## Al2AsIn2PSb2 (No. 35)
PBEsol results
bulk modulus B0: 57 GPa